r2SCAN ΔSCF on r2SCAN+rVV10 geometries run on clean Ru(0001) surface, C atom (bonded to H, N and C, and to Ru of the surface; one of 2 alike) of intact adsorbed pyridine, surface concentration Γ = 0.99 nm⁻² (remark: not checked against measurements) finished: core-level C 1s binding-energy shift (relative to C bonded to H, N and C in gaseous pyridine, after adding the adsorbate-free surface's work function) = -1.19 eV, initial-state part of the C 1s shift (relative to C bonded to H, N and C in gaseous pyridine, after adding the adsorbate-free surface's work function) = 2.01 eV, final-state (screening) part of the C 1s shift (relative to C bonded to H, N and C in gaseous pyridine, after adding the adsorbate-free surface's work function) = -3.20 eV